DFT results

With transition-state theory on optB88-vdW//r2SCAN+rVV10, we obtain for the reaction OH* + PhPO3H2 → C6H6O3P* + H2O (PhPO3H2 = phenylphosphonic acid) on amorphous Al2O3 with 7.2 OH per nm² (1.11 nm² cell, gas at 10 Pa) (remark: r2SCAN+rVV10 missed its lab check on sticking probabilities; includes a surface proton's move; one patch of a glass that a learned potential made; the slab has a lower form; with estimated vibrations) a log10 of the net rate per site in s⁻¹ at 150 °C, ignoring competing reactions of 3.7, a log10 of the net rate per site in s⁻¹ at 250 °C, ignoring competing reactions of 4.3, a log10 of the net rate per site in s⁻¹ at 350 °C, ignoring competing reactions of 4.2 and a log10 of the net rate per site in s⁻¹ at 450 °C, ignoring competing reactions of 4.2. With transition-state theory on optB88-vdW//r2SCAN+rVV10, we obtain for the reaction aniline → NHPh* + H* (by N-H scission, opening one of the surface's Si-O bonds) on amorphous SiO2 with 4.1 Si-CH3 per nm² (1.45 nm² cell, gas at 10 Pa) (remark: r2SCAN+rVV10 missed its lab check on sticking probabilities; may include the release of crowding strain; one patch of a glass that a learned potential made; the product can fall back, so it assumes a further step that takes 1 s; the saddle covers only part of the step; the slab may have a lower form) a log10 of the net rate per site in s⁻¹ at 150 °C, ignoring competing reactions of -9.4, a log10 of the net rate per site in s⁻¹ at 250 °C, ignoring competing reactions of -10.2, a log10 of the net rate per site in s⁻¹ at 350 °C, ignoring competing reactions of -10.8 and a log10 of the net rate per site in s⁻¹ at 450 °C, ignoring competing reactions of -11.2. Calculations on the reaction Hf(NMe2)4 → Hf(NMe2)3* + NMe2* (Hf(NMe2)4 = tetrakis(dimethylamido)hafnium) at a full inhibitor layer of 1,2,4-triazole (bound by triazole → C2H3N3*; 3.8 per nm²) on bare Ru(0001) surface (1.57 nm² periodic slab, gas held at 10 Pa) with transition-state theory on rev-vdW-DF2//r2SCAN+rVV10 (remark: not checked against measurements; an unconfirmed saddle; the inhibitors move aside, over an unknown barrier; the product can fall back, so it assumes a further step that takes 1 s; with estimated vibrations) yield a log10 of the net rate per site in s⁻¹ at 150 °C, ignoring competing reactions of -23.4, a log10 of the net rate per site in s⁻¹ at 250 °C, ignoring competing reactions of -22.8 and a log10 of the net rate per site in s⁻¹ at 350 °C, ignoring competing reactions of -22.3. Calculations on the reaction Ru(dmbd)(CO)3 → Ru(dmbd)(CO)2* + CO* (Ru(dmbd)(CO)3 = tricarbonyl(2,3-dimethylbutadiene)ruthenium) at a full inhibitor layer of butylphosphonic acid (bound by BuPO3H2 → PC4H10O3* + ½ H2; 5.6 per nm²) on bare TiN(100) (1.78 nm² cell, gas at 10 Pa) with transition-state theory on optB88-vdW//r2SCAN+rVV10 (remark: not checked against measurements; a surface atom is drawn up, over an unknown barrier; from a constrained structure, not a true saddle; its electronic state is in doubt; the final products' energy is unknown; with estimated vibrations) yield a log10 of the net rate per site in s⁻¹ at 150 °C, ignoring competing reactions of -126.8, a log10 of the net rate per site in s⁻¹ at 250 °C, ignoring competing reactions of -103.1 and a log10 of the net rate per site in s⁻¹ at 350 °C, ignoring competing reactions of -87.0. Calculations on the reaction O-H* + Hf(NMe2)4 → O-Hf(NMe2)3* + HNMe2 (Hf(NMe2)4 = tetrakis(dimethylamido)hafnium) at a full inhibitor layer of 1,3-dimethylimidazol-2-ylidene (bound by IMe + H* → C5H9N2*; 0.8 per nm²) on amorphous HfO2 with 6.7 OH per nm² (1.19 nm² cell, gas at 10 Pa) with transition-state theory on HSE06-D3(BJ)//r2SCAN+rVV10 (remark: not checked against measurements; crowded by its periodic images; one patch of a glass that a learned potential made; with estimated vibrations) yield a log10 of the net rate per site in s⁻¹ at 150 °C, ignoring competing reactions of 4.1, a log10 of the net rate per site in s⁻¹ at 250 °C, ignoring competing reactions of 4.1 and a log10 of the net rate per site in s⁻¹ at 350 °C, ignoring competing reactions of 4.0. With transition-state theory on r2SCAN+rVV10, we obtain for the reaction RuO4 → RuO4* (in which the surface's Si-N bond parts) at a full inhibitor layer of acetic acid (bound by AcOH + NH2* → C2H3O2* + NH3; 4.3 per nm²), less one molecule per cell, on a-Si3N4 with 4.3 NH2/nm² and 4.3 NH/nm² (1.16 nm² periodic slab, gas held at 10 Pa) (remark: not checked against measurements; an upper limit; from a constrained structure, not a true saddle; its edge-sharing tetrahedra may be unusually reactive; one patch of a glass that a learned potential made; other bonds change too; the final products' energy is unknown; the slab has a lower form; the true top may be higher; with estimated vibrations) a log10 of the net rate per site in s⁻¹ at 150 °C, ignoring competing reactions of -12.6, a log10 of the net rate per site in s⁻¹ at 250 °C, ignoring competing reactions of -10.1 and a log10 of the net rate per site in s⁻¹ at 350 °C, ignoring competing reactions of -8.3. Calculations on the reaction [S]* + HfCp2Me2 → Me* + [S]Hf(C5H5)2Me* (HfCp2Me2 = bis(cyclopentadienyl)dimethylhafnium) at a full inhibitor layer of butanethiol (bound by BuSH → C4H9* + S* + ½ H2; 2.7 per nm²) on bare W(110) (1.48 nm² cell, gas at 10 Pa) with transition-state theory on optB88-vdW//r2SCAN+rVV10 (remark: not checked against measurements; from a constrained structure, not a true saddle; the product can fall back, so it assumes a further step that takes 1 s; the separated products may be too high; with estimated vibrations) yield a log10 of the net rate per site in s⁻¹ at 150 °C, ignoring competing reactions of -18.8, a log10 of the net rate per site in s⁻¹ at 250 °C, ignoring competing reactions of -18.5 and a log10 of the net rate per site in s⁻¹ at 350 °C, ignoring competing reactions of -18.2. With transition-state theory on optB88-vdW//r2SCAN+rVV10, we obtain for the reaction O-H* + Ru(tmm)(CO)3 → O-Ru(CO)3(tmm·H)* (Ru(tmm)(CO)3 = tricarbonyl(trimethylenemethane)ruthenium) at a full inhibitor layer of (dimethylamino)trimethylsilane (bound by SiMe3(NMe2) + H* → SiC3H9* + C2H7N; 3.0 per nm²), less one molecule per cell, on hydroxylated monoclinic ZrO2(-111), with 4.5 bridging OH per nm² (1.33 nm² cell, gas at 10 Pa) (remark: not checked against measurements; the product can fall back, so it assumes a further step that takes 1 s; with estimated vibrations) a log10 of the net rate per site in s⁻¹ at 150 °C, ignoring competing reactions of -11.4, a log10 of the net rate per site in s⁻¹ at 250 °C, ignoring competing reactions of -11.8 and a log10 of the net rate per site in s⁻¹ at 350 °C, ignoring competing reactions of -12.1.